First-principles data

At the optB88-vdW//rev-vdW-DF2 level, the reaction NH3* → NH2* + H* on Ir(111) precovered with 13.6 F per nm² (1.03 nm² cell) (remark: the same calculation in rev-vdW-DF2 missed its lab check on clean surfaces' barriers) shows an activation energy from the adsorbed reactant of 2.28 eV, a reverse activation barrier from the separately adsorbed products of 0.84 eV and a change in transition-state energy from the clean surface, with both energies relative to the gas of -0.85 eV.
At the optB88-vdW//rev-vdW-DF2 level, the reaction cyclo[C(CH2CH3)(O)CHCHCHCHCH]* → PhEt* + O* on Ru(0001) (PhEt: ethylbenzene) (remark: the same calculation in rev-vdW-DF2 missed its lab check) shows an activation energy from the adsorbed reactant of 0.34 eV.
At the rev-vdW-DF2 level, the dissociation of adsorbed CH$_3$CH$_2$CHC into adsorbed CH$_3$CHCHC and H on the Al/Rh-terminated RhAl(110) surface (remark: this method missed its lab check) shows an activation energy from the adsorbed reactant of 0.84 eV.
At the optB88-vdW//rev-vdW-DF2 level, the surface step BHOC(CF$_3$)(CHC(CF$_3$)(O))* → BOC(CF$_3$)(CHC(CF$_3$)(O))* + H* on the Cu(111) surface (remark: the same calculation in rev-vdW-DF2 missed its lab check) shows an activation energy from the adsorbed reactant of 0.57 eV.